Calculated properties

ordered Si0.125Ge0.875 in P-4m2, tetragonal, at 6 GPa
functional: r2SCAN meta-GGA
computed minimum direct band gap: 0.716 eV

CuAuAl2Se4 in I-4, tetragonal, at 4 GPa
functional: HSEsol
computed minimum direct band gap: 1.902 eV

MgCdHgSe3 in C2221, orthorhombic, same cell size and shape as MgCdHgS3
functional: PBEsol+D3(BJ)
computed minimum direct band gap: 1.263 eV

C4F12O5Sb2 in C2/c, monoclinic, at 3 GPa
functional: DD-PBE0
computed minimum direct band gap: 8.986 eV